TiBi (P63/mmc), NiAs-type before relaxation
functional: RPA@r2SCAN
E − E(CsCl-type): -201.7 meV atom⁻¹

VNi (R-3m)
functional: MS-B86bl
remark: doubtful: it includes the strain energy of another functional's geometry
E − E(CsCl-type): 57.69 meV atom⁻¹